Simulation summary

Q: What does r2SCAN+D3(BJ) give for trigonal Cd2Zn2SSe3 [P3m1]?
A: The formation energy per atom is -0.8 eV atom⁻¹.

Task: estimate the r2SCAN meta-GGA result for InAlBP3 [Cm].
Answer: formation energy per atom -0.3 eV atom⁻¹

Q: What does MACE-MPA-0 (machine-learned potential) give for cubic Ti3TaO [Pm-3m]?
A: The formation energy per atom is -1.1 eV atom⁻¹.

Task: estimate the HSE06 hybrid DFT result for SrTl2Sb2 [R-3m] (remark: doubtful: it includes the strain energy of another functional's geometry).
Answer: formation energy per atom -0.4 eV atom⁻¹

Task: estimate the GGA-PBEsol result for monoclinic Au2Cu2In [C2/m].
Answer: formation energy per atom -0.1 eV atom⁻¹

Q: What does GGA-PBEsol give for monoclinic Al2InBNP3 [Cm]?
A: The formation energy per atom is -0.3 eV atom⁻¹.

Task: estimate the r2SCAN+rVV10 result for NiCu2In4 [R-3m].
Answer: formation energy per atom 0.0 eV atom⁻¹

Task: estimate the HSE06 hybrid DFT result for monoclinic ordered MgS0.25Te0.75 [Cm].
Answer: formation energy per atom -1.1 eV atom⁻¹

Q: What does HSE06 hybrid DFT give for RuPdO2 [R-3m]?
A: The formation energy per atom is -0.6 eV atom⁻¹.

Q: What does GGA-PBEsol give for MgCu2SiSe4 [I-42m]?
A: The formation energy per atom is -0.5 eV atom⁻¹.

Task: estimate the GGA-PBEsol result for trigonal Sc3Pt2 [P-3m1].
Answer: formation energy per atom -1.0 eV atom⁻¹

Q: What does SCAN+rVV10 give for tetragonal indium niobate (InNbO4) [I-4m2]?
A: The formation energy per atom is -2.5 eV atom⁻¹.